formula & case & method & remark & log10 of the pre-exponential factor of the diffusion coefficient in cm²/s, q = +1, from 100 to 400 °C \\
\hline
H at an interstitial site in amorphous In-Ga-Zn oxide (In:Ga:Zn = 4:2:3 at. ratio) & 168-atom sample no. 1 & HSE06 + transition-state theory with r2SCAN prefactors & a learned potential made the glass; the activation energy is too high, to judge by measurements & -0.2 \\